Q: What does TASK give for V_O near the Al₂O₃/InP(001) interface (In-terminated InP) (0.7 Å into the amorphous Al2O3 from interface 2, the lower cation-terminated (001) face of InP against Al2O3, at a site bonded to 2 Al + 1 In) (remark: one site in one model; one charge is only metastable; the same calculation in HSE06 missed its lab check)?
A: The transition level above valence band of InP (+1/0) is -0.19 eV.